First-principles data

compound & symmetry & case & functional & remark & result \\
\hline
Y,Nb-codoped polar orthorhombic ZrO2 (Pca2₁) with 6.25% Y and 6.25% Nb on the cation sites & - & in-plane cell vectors of the polar phase's (001) plane scaled by 0% biaxial strain, own orientation of lowest energy, one special quasi-random Zr28Y2Nb2O64 cell & HSE06 on r2SCAN+rVV10 geometries & not checked against measurements & energy relative to the polar Pca21 film 0.0 meV per formula unit \\
gaseous ethane (C2H6) & - & C atom (bonded to 3 H and C; one of 2 alike), isolated gas-phase molecule & PBEsol ΔSCF on r2SCAN+rVV10 geometries & - & core-level C 1s binding energy (from the vacuum level, calibrated to one measured line) 290.76 eV; core-level C 1s binding-energy shift (relative to C bonded to 4 H in gaseous CH4) -0.08 eV \\
amorphous In-Zn oxide (In:Zn = 1:3) & - & O atom (bonded to 1 In and 3 Zn; 2.66 Å from the defect) at an O vacancy (charge +2; the missing O was bonded to 1 In and 3 Zn; nearest metals Zn at 1.7 Å, In at 2.0 Å, Zn at 2.6 Å, Zn at 3.1 Å and Zn at 3.2 Å) & HSE06 on r2SCAN geometries & such values missed their lab check; a learned potential made the glass & quadrupole coupling C_Q of ¹⁷O 2.25 MHz \\
gaseous cod & - & name: 1,5-cyclooctadiene & ωB97X-D3(BJ) & - & shortest C-C bond length 1.339 Å; longest C-C bond length 1.537 Å; shortest C-H bond length 1.097 Å; longest C-H bond length 1.106 Å \\
5-layer stack of WSe2 in AbA CaC BcB CbC BcB stacking & - & stacking order: bottom → top, anions: uppercase & HSE06-D3(BJ) on r2SCAN+rVV10 geometries & not checked against measurements & electrostatic potential step (vacuum above minus below) 90.6 mV; out-of-plane 2D polarization (positive upward) 0.802 pC/m \\
a-In–Ga–Zn–O with cation ratio In:Ga:Zn = 1:3:6 & - & Zn atom (with a share of the trapped electrons; neighbours O at 1.97, 2.00 and 2.01 Å; nearest metal Zn at 2.60 Å; 3.12 Å from the defect) at an O vacancy holding one H (charge -1; as H on metal; the missing O was bonded to 1 Ga and 3 Zn; nearest metals Ga at 1.7 Å, Zn at 2.0 Å, Zn at 2.7 Å, Zn at 3.1 Å and Zn at 3.2 Å) & LAK ΔSCF on r2SCAN geometries & not checked against measurements; a learned potential made the glass; it may ionize in a larger cell; metals trap two of the electrons, and in HSE06 such forms are almost never as stable as charge +1; without the cell's charged background, about 0.2 eV higher per unit of positive charge & core-level Zn 2p binding-energy shift (relative to its element's mean in the defect-free film) -0.84 eV \\
Mg and Ti co-doped wurtzite GaN (25% and 25% of cation sites, respectively) & - & zero stress, single Ga24Mg12Ti12N48 SQS, monodomain state & r2SCAN & the same calculation in r2SCAN+rVV10 missed its lab check & piezoelectric constant d33 8.0 pm/V; piezoelectric constant d31 -3.2 pm/V; piezoelectric constant d15 -2.4 pm/V; piezoelectric constant d33,f of a clamped film (along c) 5.16 pm/V \\
the reaction CH3C(O)2CHC(CH)O* → CH3C(O)2CHC(C)O* + H* on Mo(110) & - & - & harmonic transition-state theory on r2SCAN+rVV10//rev-vdW-DF2 & the same calculation in rev-vdW-DF2 missed its lab check on barriers & log10 of the forward rate constant in s⁻¹ (200 °C) 5.7; log10 of the forward rate constant in s⁻¹ (300 °C) 7.1; log10 of the forward rate constant in s⁻¹ (400 °C) 8.0; log10 of the backward rate constant in s⁻¹ (300 °C, per site at unit coverages) 3.1 \\
the gas-phase abstraction BBr3 + SiH3 → BBr2 + SiH3Br & - & - & ωB97X-D3(BJ) & - & reaction entropy at 298 K and 1 bar 15.0 J/(mol K); zero-point contribution to the reaction enthalpy 5.7 kJ/mol \\
fragmentation of an isolated Si(SiCl3)Cl molecule into SiCl⁻ and SiCl3 upon electron attachment & - & - & ωB97M-V//ωB97X-D3(BJ) & not checked against measurements & thermochemical threshold energy at 0 K 1.50 eV \\
fcc Cu(111)/hcp Ti(0001)/fcc Cu(111) junction with 4 atomic layers of Ti & - & bottom-to-top order, 4:3:4 commensurate interface supercell (surface cells per layer), max. strain 0.4%, layer-to-layer twist of close-packed rows 30°, then 30°, top electrode twinned with respect to the bottom one & RPBE & the same calculation in r2SCAN missed its lab check; an idealized interface & work of adhesion (between the Ti and the upper Cu) 2.73 J/m² \\
Pca2₁ Hf0.5Zr0.5O2 with 6.25% Al on cation sites, compensated by vacancies on 1.56% of O sites & - & in-plane cell vectors of the polar phase's (001) plane scaled by 0% biaxial strain, own orientation of lowest energy, one special quasi-random Hf15Zr15Al2O63 cell & HSE06 on r2SCAN+rVV10 geometries & not checked against measurements & highest filled level relative to the polar Pca21 film's (aligned at the anions) 0.00 eV; lowest empty level relative to the polar Pca21 film's (aligned at the anions) 0.00 eV \\
first intermediate in the aqueous oxidation of the Ge-Si bond of Ge(GeH3)(SiH3)(OH)-SiH3 (a cluster model of SiGe) by H2O2 & - & 3 further explicit waters, etchant at 1 mol/L, multistep oxidation; at this point: with the bond whole & ωB97M-V/SMD//B3LYP-D4 & - & Ge-Si Wiberg bond order (bond to the leaving group) 0.33; intrinsic atomic orbital charge on the central Ge 0.08 e; intrinsic atomic orbital charge on the leaving Si 0.87 e \\
H-passivated Ge(001)-(2×1) & - & reaction Si2H6(g) + H* → SiH3* + SiH4(g) (exchange with a surface group; the two bonds swap partners) at a surface Ge atom, surface cell area 2.56 nm² & ωB97M-V//r2SCAN+rVV10 with a CCSD(T) cluster correction & not checked against measurements & activation barrier (from the adsorbed state) 2.54 eV; transition-state energy (relative to the separated reactants) 2.04 eV; reverse barrier (from the adsorbed products) 2.77 eV; overall barrier (largest rise from any state to a later one, desorption included) 2.54 eV \\
C2H4 adsorbate on a bare m-ZrO2(-111) slab & - & adsorbed without dissociation, 0.75/nm² & r2SCAN+rVV10 & - & net Bader charge on the adsorbate 0.03 e; vacuum level shift on adsorption -0.23 eV \\
hydroxylated (101) surface of α-cristobalite SiO2, 4.9 OH nm⁻², all single silanols & - & reaction O-HfCl3* + HCOOH → O-HfCl2(O2CH)* + HCl (co-reactant's ligand exchange; following O-H* + HfCl4 → O-HfCl3* + HCl; the grafted Hf is bonded to one O and one OH of the surface), surface cell area 1.63 nm² & rev-vdW-DF2//r2SCAN+rVV10 & not checked against measurements & adsorption energy before reaction (negative if bound) -0.95 eV; reaction energy (from the separated reactants to the separated products) 0.05 eV; reaction energy (from the separated reactants to the separated products, at the best site found) -0.11 eV; reaction energy (from the separated reactants to the adsorbed products, before desorption) -0.15 eV; desorption energy of the gaseous product 0.20 eV \\
rupture of the Si–O bond of SiH2(SiH3)-OH, a molecular model of silicon, by H3PO4 in aqueous medium & - & 3 added explicit waters, c(etchant) = 1 mol/L, along the associative path & ωB97M-V/C-PCM//B3LYP-D4 & this method missed its lab check; no saddle was found, so a constrained structure stands in for it & Gibbs energy of the second transition state relative to the separated reactants (Si-O breaks, 25 °C) 28.4 kJ/mol \\
the reaction BHCl2* → BCl2* + H* on W(110) & - & - & r2SCAN+rVV10//rev-vdW-DF2 & the same calculation in rev-vdW-DF2 missed its lab check & activation barrier from the adsorbed reactant 0.47 eV; energy of the transition state relative to the gas-phase reactant -2.32 eV \\
SiO2 on the {0001} faces of 4H-SiC & - & Si atom (bonded to 4 C at 1.78 to 1.89 Å; 2.6 Å from the defect's centre; 3.6 Å into the 4H-SiC from the interface at the C face (000-1) of 4H-SiC) at interstitial C (charge 0; spin moment 2 μB; 6.1 Å into the 4H-SiC from the interface at the C face (000-1) of 4H-SiC) in a stack & HSE06 ΔSCF & atoms' shifts narrowly missed their lab check; one small model of the interface; the mean of any spin-split line; the frozen core made Si's shifts 12% too large in test molecules & core-level Si 2p binding-energy shift (relative to the same atom without the defect) -0.45 eV \\
reaction SiHF2I(g) → SiHFI(g) + F(g) & - & - & r2SCAN-D4//ωB97X-D3(BJ) & not checked against measurements & bond dissociation energy at 0 K 6.50 eV \\
amorphous In-Ga-Zn oxide (In:Ga:Zn = 2:2:1) & - & O atom (of a hydroxyl; neighbours Ga at 1.92 Å (which has 5 O), Zn at 2.00 Å (4 O); H at 0.995 Å; 1.0 Å from the defect) at interstitial H (charge +1; as a hydroxyl; nearest metals Ga at 2.3 Å, Zn at 2.5 Å, Zn at 2.9 Å, In at 3.0 Å and In at 3.1 Å), 1 eV broadening, energy scale calibrated to ZnO's measured peak & r2SCAN with half a core hole & not checked against measurements; a learned potential made the glass & peak cross-section of the O K-edge absorption (1st of 2 peaks) 1.05 Mb; peak cross-section of the O K-edge absorption (2nd of 2 peaks) 1.48 Mb \\
an O vacancy in amorphous In-Ga-Zn oxide (In:Ga:Zn = 4:1:1) & - & 174-atom sample no. 2, Fermi level at the conduction band minimum, against ½O2 & HISS & a learned potential made the glass; not checked against measurements; corrected for the glass's own relaxation & formation energy at the most stable site (charge +2) 2.96 eV \\
reaction Ti(CH3CH(CH3)O)* → Ti* + CH3CH(CH3)O* on Al-terminated γ-TiAl(110) & - & - & rev-vdW-DF2 & - & Ti-O distance in the transition state (breaking bond) 2.78 Å; magnitude of the transition state's imaginary frequency (rigid slab) 144 cm-1; net Bader charge on the adsorbate in the transition state -0.39 e; zero-point correction to the forward barrier -0.03 eV \\
the reaction C2H6* → 2 CH3* on Si-terminated MnP-type RhSi(011) (axes b < a < c) & - & - & r2SCAN+rVV10//rev-vdW-DF2 & the same calculation in rev-vdW-DF2 missed its lab check & activation barrier from the adsorbed reactant 2.23 eV; energy of the transition state relative to the gas-phase reactant 1.93 eV \\
Au & #225 & freestanding 0.48-nm-diameter nanowire oriented along the [110] direction, 3 atoms per period & RPBE on rescaled r2SCAN geometries & not checked against measurements & excess energy over the bulk crystal (0 K) 0.763 eV/atom; excess energy per nominal surface area (0 K) 0.81 J/m² \\
bond scission of adsorbed CH3N that gives CH2N* and H* on ruthenium (0001) & - & - & RPBE//rev-vdW-DF2 & not checked against measurements & reaction energy (each species adsorbed separately) 0.12 eV \\
the reaction HCHO* → CH2* + O* on Si-terminated C54-TiSi2(111) & - & - & RPBE//rev-vdW-DF2 & - & activation barrier from the adsorbed reactant 0.63 eV; energy of the transition state relative to the gas-phase reactant -0.18 eV \\
β-Si3N4 & #176 & nearest-neighbor Vac_{N}–Si_{N} pair, 3-fold Si-coordinated N site (mean distance 1.74 Å) and 3-fold Si-coordinated N site (mean distance 1.74 Å), total magnetic moment 0 μB for q = 0 and 1 μB for q = -1, metastable configuration for q = 0 & HISS & one charge is never the lowest (negative U) & mass-weighted displacement ΔQ between the charge states (0/-1) 2.13 amu^½ Å; largest displacement of an atom between the charge states (0/-1) 0.19 Å \\
bare TiN(100) & - & reaction Ru(tmm)(CO)3 → Ru(tmm)(CO)2* + CO* (Ru(tmm)(CO)3 = tricarbonyl(trimethylenemethane)ruthenium) at a full inhibitor layer of 1-hexyne (bound by BuCCH → C6H9* + ½ H2; 5.6 per nm²), 1.78 nm² cell & r2SCAN+rVV10 & a spectator ligand has slipped on or left its metal; an unconfirmed saddle; the inhibitors move aside, over an unknown barrier & Bader charge of the reacting Ti atom at the transition state 1.91 e; Bader charge of the reacting Ru atom at the transition state 0.91 e; Bader charge of the reacting C atom at the transition state 1.16 e \\
hydroxylated α-Al2O3(0001), with 15.3 bridging OH per nm² & - & band of the O-H stretch of hydrogen-bonded OH bonded to two Al (one mode per cell) at the reacting site after the step O-HfCl3* + H2O → O-HfCl2(OH)* + HCl (earlier: HfCl4 binds at O-H and loses Cl as HCl), 1.4 nm² cell & r2SCAN+rVV10 & such values missed their lab check in r2SCAN+rVV10; the product may have lower forms & harmonic wavenumber 3682 cm-1; harmonic wavenumber with D in place of H 2683 cm-1 \\
reaction Al(iPr-amd)(CH3)* → Al(CH3)* + iPr-amd* on Cu(111) & - & iPr-amd: N,N'-diisopropylacetamidinate & harmonic transition-state theory on RPBE//rev-vdW-DF2 & the saddle has no imaginary mode on a rigid slab & log10 of the forward rate constant in s⁻¹ (200 °C) -7.0; log10 of the forward rate constant in s⁻¹ (300 °C) -3.7; log10 of the forward rate constant in s⁻¹ (400 °C) -1.4; log10 of the backward rate constant in s⁻¹ (300 °C, per site at unit coverages) 7.4 \\
fluorinated rutile SnO2(110) surface with F coverage of 9.3 nm⁻² & - & reaction Sn* + 4 F* + 3 Hhfac(g) → Sn vacancy + SnF(hfac)3(g) + 3 HF(g) at a top Sn atom (originally bonded to 5 O and 1 F), surface unit cell of 1.29 nm² & HSE06-D3(BJ)//r2SCAN+rVV10 & r2SCAN+rVV10 missed its lab check on which materials etch; sensitive to the slab's thickness & overall reaction energy per atom removed 5.41 eV \\